Calculations on a (100) slab in vacuum with 4 cation layers cleaved from bulk rock-salt GaN (space group Fm-3m) (bare) with r2SCAN+rVV10 (remark: not checked against measurements) yield an in-plane surface stress τ in the direction of the 2.98 Å cell vector (positive in tension) of 4.28 N/m, a surface stress perpendicular to the 2.98 Å cell edge (tensile positive) of 4.27 N/m and a magnitude of the shear component of the surface stress along the 2.98 Å axis of 0.00 N/m.